DFT results

With r2SCAN, we obtain for a Zr substitutional on Sc (Zr_{Sc}) in cryolite-type Na3ScCl6 (1 in 4) a total spin magnetic moment of the cell of 1 μB and a largest atomic spin magnetic moment of 0.567 μB. With LDA, we obtain for an isolated sheet of boron nitride (#187) (1 layer) an E_f of -1.48 eV per atom. Calculations on neutral Ba on the Sr site (Ba_{Sr}) in BaSrTiO4 (#107) (35-atom cell, from the pure elements) with PBEsol yield a ΔEf of 0.31 eV. With GFN1-xTB (tight binding), we obtain for B4P3N (#8) a Vickers hardness predicted by an empirical model of 20.89 GPa, a longitudinal sound velocity vl (polycrystalline) of 11.15 km s⁻¹, a transverse elastic wave velocity in the polycrystal of 6.805 km s⁻¹ and a Debye temperature ΘD from the average sound velocity of 1024 K.